First-principles data

r2SCAN predicts that MgLu3Rh3Cu2 (Amm2) ((001) plane strained biaxially by -0.8%) has a longest distance from Rh to its first shell of neighbours of 2.889 Å and a strain normal to the (001) plane of 0.916 %.

MGGAC gives Ca2RhZnO6 (C2/m) a net magnetic moment of 0.3 μB/atom.

rMS-RPBEl predicts that Fe3RhPt2 (P3m1) has a net magnetic moment of 1.6 μB/atom.

SevenNet-l3i5 (machine-learned potential) gives BaIn2 (P6/mmm) a shear modulus (Hill average) of 7.01 GPa, a Young's modulus (Hill average) of 18.74 GPa, an elastic constant C11 of 48.75 GPa, an elastic constant C12 of 25.47 GPa, an elastic constant C13 of 24.10 GPa and an elastic constant C33 of 17.17 GPa.